Experiment gives Pd on SiC (6H) a Schottky barrier for electrons of 1.3 eV ((0001) face, n-type, laterally homogeneous, image-force lowering not corrected, BEEM).
Q: What does r²SCAN with HSE06 band edges give for the Pd–6H-SiC (0001) interface (remark: this method failed its lab check)?
A: The Schottky barrier to the conduction band is 1.50 eV and the Schottky barrier to the valence band is 1.41 eV.

Task: estimate the r²SCAN+rVV10 result for P63/mmc MnBi(10-10) on P-4m2 AlInAs2(100) [zincblende (110)].
Answer: closest atomic contact across the interface 2.69 Å and dipole-induced potential shift at the interface -0.14 eV

Q: What does r2SCAN give for TaC on ZnO(10-10)?
A: The areal energy density of the interface is -0.21 J/m^2.

Task: estimate the HSE06 + SOC result for the junction between Si and Sn0.125Ge0.875 grown on Ge(110).
Answer: electron barrier from Si into Sn0.125Ge0.875 0.255 eV, hole barrier from Si into Sn0.125Ge0.875 -0.835 eV, calculated band gap Eg of Si 0.845 eV and calculated band gap Eg of Sn0.125Ge0.875 0.266 eV